DFT results

Crystal  Symmetry  Theory  Remark  Formation enthalpy [eV per atom]
WAg  Cmme  HSE06  doubtful: it includes the strain energy of another functional's geometry  0.4
SnPt2STe3Se2  Cm  HSE06+D3(BJ)  doubtful: it includes the strain energy of another functional's geometry  -0.3